compound & system & theory & remark & net s spin on the atom (in its PAW sphere) [electrons] & net p spin on the atom (in its PAW sphere) [electrons] \\
\hline
amorphous InGaZnO4 with a low mass density of 4.75 g cm⁻³ & O atom (neighbours Zn at 1.90 Å (which has 3 O), Zn at 1.96 Å (4 O), In at 2.06 Å (3 O); 4.19 Å from the defect) at an O vacancy holding one H (charge 0; as H on metal; the missing O was bonded to 2 In and 1 Zn; nearest metals Zn at 1.7 Å, In at 2.3 Å, In at 2.4 Å, Ga at 3.2 Å and Ga at 3.7 Å) & HSE06 on r²SCAN geometries & a learned potential made the glass; this form is never the stable one in HSE06 & 0.010 & 0.088 \\